alpha-plumbic oxide, biaxially strained by +1% in the (100) plane; HSE (remark: doubtful: the step to a band edge, which was taken from another method's bands, may not hold here); calculated bandgap energy 0.00 eV [expt.: unstrained PbO2 (β, P42/mnm): optical gap = 1.7 eV]
cubic Pb$_{2}$SnTiO$_{6}$ (Fm$\bar{3}$m), biaxially strained by -2.25% in the (001) plane; r2SCAN0; calculated bandgap energy 5.17 eV
SrLaGaO4 (I4mm), -1.5% biaxial strain in the (100) plane; GW (G₀W₀@PBE); calculated bandgap energy 5.20 eV
NaLiCr2F8 (Immm), +2.4% biaxial strain in the (100) plane, other dimensions held; GGA-PBEsol; calculated bandgap energy 1.39 eV
monoclinic Zr$_{2}$TaMoC$_{4}$ (C2/m), biaxially strained by +3% in the (100) plane; GGA-PBE; calculated bandgap energy 0.00 eV
tetragonal LiMg$_{6}$GaO$_{8}$ (P4/mmm); mBJ; calculated bandgap energy 4.20 eV
tetragonal ZrNbN$_{2}$ (I4$_{1}$/amd); GGA-PBEsol; calculated bandgap energy 0.00 eV
trigonal WMoAl$_{10}$ (P312), pressure: 16 GPa; DFT-LDA; calculated bandgap energy 0.00 eV
trigonal Zn$_{2}$NiO$_{3}$ (P$\bar{3}$m1), constrained to the Mn$_{2}$NiO$_{3}$ lattice; GGA-PBE; calculated bandgap energy 0.41 eV
trigonal WTaSe$_{2}$Te$_{2}$ (P3m1); LDA (VWN); calculated bandgap energy 0.00 eV
monoclinic In$_{3}$AlN$_{4}$ (Pm); PBE0@PBE; calculated bandgap energy 1.98 eV
α-quartz germanium(IV) oxide (P3$_{2}$21); HSE; calculated bandgap energy 5.52 eV [expt.: band gap = 6.6 eV (hexagonal, quartz type)]
rhombohedral Mg$_{2}$STe (R3m); RPBE; calculated bandgap energy 1.59 eV
tetragonal PdAg$_{3}$ (I4/mmm), under uniaxial strain of +1.5% in the [001] direction; GGA-PBEsol; calculated bandgap energy 0.00 eV
HfSnO4 (Pmma), -1.5% biaxial strain in the (100) plane; PBEsol0; calculated bandgap energy 5.51 eV
In5GaAsP2Sb3 (Pm), +3.6% shear strain between [010] and [001]; GGA-PBE; calculated bandgap energy 0.00 eV